{"formula": "Na3P7", "sg": "#161", "xc": "DFT-HSE06", "calculated minimum direct band gap [eV]": 2.64}
{"formula": "Li2MgHfO4", "sg": "#10", "xc": "DFT-HSE06", "calculated minimum direct band gap [eV]": 5.64}
{"formula": "KTl3CuCl5", "sg": "Amm2", "xc": "DFT-HSE06", "calculated minimum direct band gap [eV]": 2.69}
{"formula": "Rb4I3Br", "sg": "Cmmm", "xc": "DFT-HSE06", "calculated minimum direct band gap [eV]": 4.87}
{"formula": "LaRhO3", "sg": "#62", "xc": "DFT-HSE06", "calculated minimum direct band gap [eV]": 2.16, "expt.": "band gap 1.6 eV (perovskite, approximate value)"}
{"formula": "RbNbBr8", "sg": "#119", "xc": "HSEsol", "calculated minimum direct band gap [eV]": 2.53, "density [g/cm3]": 2.81, "energy above the lowest-energy combination of other phases [meV/atom]": 82}
{"formula": "NaLiPdO2", "sg": "#44", "xc": "DFT-HSE06", "calculated minimum direct band gap [eV]": 3.85}
{"formula": "Zn2TcO4", "sg": "#20", "xc": "DFT-r2SCAN", "calculated minimum direct band gap [eV]": 1.82}
{"formula": "AlF3", "sg": "R32", "xc": "DFT-HSE06", "calculated minimum direct band gap [eV]": 10.62, "expt.": "AlF3 (R-3c): band gap 11.0 eV (approximate value)"}
{"formula": "Li6Ge2O7", "sg": "#15", "xc": "DFT-HSE06", "calculated minimum direct band gap [eV]": 3.83}
{"formula": "Lu2CuPS2", "sg": "#5", "xc": "DFT-HSE06", "calculated minimum direct band gap [eV]": 1.00}
{"formula": "BiAsO3", "sg": "#11", "xc": "DFT-HSE06", "calculated minimum direct band gap [eV]": 3.27}